Calculated properties

DFT-r2SCAN run on CsCoRhS3 (P21/m) finished: electron effective mass = 4.50 m0
DFT-r2SCAN run on Nd3SbO7 (Cmcm) finished: electron effective mass = 0.57 m0
r²SCAN+U run on KAg2UCl8 (P-1) finished: electron effective mass = 11.00 m0
r²SCAN+rVV10 run on SrAl2SnS6 (C2/c) finished: electron effective mass = 0.36 m0
r²SCAN+rVV10 run on Cs2AgI5 (Fmmm) finished: electron effective mass = 0.45 m0
DFT-r2SCAN run on ScAm2NbO7 (Imma) finished: electron effective mass = 13.00 m0
DFT-r2SCAN run on wurtz-kesterite Li2ZnSnSe4 finished: electron effective mass = 0.36 m0
DFT-r2SCAN run on Cs3Mo2O7Br (P63/mmc) finished: electron effective mass = 7.40 m0
r²SCAN+rVV10 run on C6H4Cl8N2P4 (P21/c) finished: electron effective mass = 1.80 m0
r²SCAN+U run on Ag5Mn2F12 (C2/m) finished: electron effective mass = 3.50 m0
r²SCAN+rVV10 run on Rb3VO2S2 (Fmm2) finished: electron effective mass = 2.10 m0
r²SCAN+rVV10 run on Cs2LiAmBr6 (Fm-3m) finished: electron effective mass = 4.30 m0